DFT results

adsorbate-free Co(0001), surface Co atom (bonded to 9 Co, and to S of the adsorbate; 0.1 Å above the adsorbate-free surface's top heavy atom; one of 3 alike) beside reacted COS (split into CO (on Co) and S (on Co)), adsorbate coverage of 1.19 per nm² by r²SCAN+rVV10 (remark: other products may be lower) => shortest Co-Co bond distance 2.42 Å, length of the longest cobalt–cobalt bond 2.55 Å, length of the Co-S bond to the adsorbed species 2.18 Å